First-principles data

* 1T-platinum ditelluride: PET-OMAD-S (machine-learned potential) stiffness matrix element C44 20.74 GPa, Poisson's ratio ν_H in the Hill approximation 0.332, longitudinal acoustic velocity (polycrystalline average) 3.042 km/s, S-wave velocity of the polycrystalline material 1.524 km/s, Θ_D (elastic) 175.4 K
* GaO [Imm2], +0.5% uniaxial strain along [010]: DFT (PBEsol) strain energy 0.110 meV per atom, uniaxial stress σ (positive in tension) 0.440 GPa
* Ta5V [Cmmm], (010)-plane biaxial strain: +2.25%, cell clamped out of plane: HISS density of states within about 0.2 eV of the Fermi energy 0.965 states/eV per atom, strain energy 24.97 meV per atom, average in-plane stress (tensile positive) 9.431 GPa
* cristobalite-type PNO [I212121], +0.8% uniaxial strain parallel to [100]: DFT (PBEsol) computed energy gap 5.09 eV
* Cs4Si2AsP3 [Cm]: GW (G₀W₀@r2SCAN) computed energy gap 2.39 eV
* Hf4TiS6Se4 [P3m1], -1% uniaxial strain along [1-100]: r2SCAN+D3(BJ) (remark: without LO-TO splitting) highest optical phonon frequency at Γ 334 cm^-1
* NbTi3N4 [Pmmm]: DFT-LDA density of states within about 0.2 eV of the Fermi energy 0.407 states/eV per atom
* CaY4Se7 [Cm]: DFT (PBEsol) mass density 5.183 g/cm3, average nearest-neighbor distance 2.807 Å, unit-cell parameter a 13.20 Å, b 3.946 Å, c-axis lattice parameter 12.10 Å, β angle of the conventional unit cell 105.3 degrees
* InAlO3 [Pmn21]: BLYP formation energy from the elements -2.12 eV/atom
* BiSbSeTe2 [P2/m], -1.5% uniaxial strain parallel to [010]: r2SCAN+rVV10 strain energy 1.414 meV per atom, uniaxial stress σ (positive in tension) -0.953 GPa
* niobium arsenide (NbAs) [I41md], biaxial ε_∥ = +1%, (110) plane: vdW-DF3-opt2 lowest zone-centre optic mode frequency (negative when imaginary) 144.0 cm^-1
* BePb3S4 [I-42m]: hybrid DFT (HSE06) (remark: without LO-TO splitting) highest optical phonon frequency at Γ 409 cm^-1